First-principles data

According to r2SCAN molecular dynamics, the recoil ejection of Si from the surface of bare silicon (100) with p(2×2) dimer buckling (kick along the outward normal to the Si atom, which has 4 Si-Si bonds to the surface and lies 1.46 Å below the highest atom, 1.18 nm² cell at 0 K, one trajectory after a recoil of 10.49 eV) has a Si kinetic energy perpendicular to the surface at 6.46 fs of 9.32 eV, a Si kinetic energy perpendicular to the surface at 13.54 fs of 7.24 eV, a Si kinetic energy perpendicular to the surface at 20.03 fs of 6.03 eV, a Si kinetic energy perpendicular to the surface at 28.39 fs of 5.06 eV, a Si kinetic energy perpendicular to the surface at 37.37 fs of 4.32 eV and a Si kinetic energy perpendicular to the surface at 47.3 fs of 3.36 eV.